1. wurtzite GaN in P63mc, interstitial Fe, charge +1, 3 unpaired electrons: GGA-PBEsol 4th to 6th shortest Fe–Ga interatomic distance 2.48 Å, k_stretch(Fe–Ga) for the 4th–6th nearest Ga 4.3 eV/Å², 4th to 6th shortest Fe–N interatomic distance 2.55 Å, k_stretch(Fe–N) for the 4th–6th nearest N 1.0 eV/Å²